DFT results

With r2SCAN, we obtain for a nitrogen–hydrogen defect pair (N_{O}–Hᵢ) in rock-salt magnesium monoxide (charge 0, C3v symmetry, atom: the defect's H, with 1 N and 3 Mg as neighbours) a H···A distance (A = nearest acceptor faced by N–H, here O) of 2.23 angstrom, a N···O separation in the N–H···O contact with the nearest acceptor that the bond faces of 2.97 angstrom and a donor–hydrogen–acceptor angle for N–H and the nearest acceptor it faces (O) of 130 degrees. With r2SCAN, we obtain for interstitial H in rhombohedral LaAlO3 (space group R-3c) (charge +1, C1 symmetry, atom: the defect's H, with 1 O and 2 La as neighbours) a H···O distance to the nearest acceptor that the O–H bond points toward of 1.72 angstrom, a R(O···O) to the nearest acceptor faced by the O–H group of 2.58 angstrom and a θ(O-H...O) to the closest acceptor in front of the O-H bond of 144 degrees.